Compound  Space group  Functional  Atomic volume [Å^3/atom]
Al₂CaMg₂N₄  Cm  PBEsol  12.0